Calculated properties

At the LAK on r2SCAN geometries level, a Zn atom (bonded to 4 O; to 5 O without the defect; 3.79 Å from the defect) at an O vacancy holding one H (charge -1; as H on metal; the missing O was bonded to 2 In and 1 Zn; nearest metals Zn at 1.8 Å, In at 2.1 Å, In at 2.3 Å, In at 3.3 Å and In at 3.4 Å) in In-Ga-Zn oxide (amorphous, 2:1:3 metal atomic ratio) (remark: such values missed their lab check; a learned potential made the glass; metals trap two of the electrons, and in HSE06 such forms are almost never as stable as charge +1; includes a lasting rearrangement of the glass) shows a quadrupole coupling C_Q of ⁶⁷Zn of -24.7 MHz.
According to a collision-limit estimate on PBE0-D3(BJ), the gas-phase reaction SnCl4(thf) → SnCl4 + THF (thf: tetrahydrofuran) (remark: not checked against measurements; at the collision or kT/h limit) has a log10 of an upper bound on the high-pressure rate constant in s⁻¹ (200 °C) of 13.0.
At the GGA-PBEsol level, H atom migration along the coincidence-matched Rh(111)/TiN(111) heterointerface with N-terminated TiN (16:13 coincidence cell, rotation angle 13.9°, TiN strained by -0.4% and -0.4%) (remark: the same calculation in r2SCAN missed its lab check; an idealized interface) shows an activation energy including any defect formation (along [-101]) of 0.41 eV, an activation energy including any defect formation (along [1-21]) of 0.41 eV, an activation energy in the easiest direction minus the bulk's of -0.08 eV and an activation energy in the easiest direction minus the bulk's, plus the segregation energy of -0.09 eV.
According to r2SCAN+rVV10, a stack of amorphous HfO2 on monolayer WS2 (interface (2)) (remark: one small model of the interface; the same calculation in HSE06 missed its lab check) has a valence band offset (VBM of monolayer WS2 less that of amorphous HfO2) of 0.87 eV and a conduction band offset (CBM of amorphous HfO2 less that of monolayer WS2) of 1.84 eV.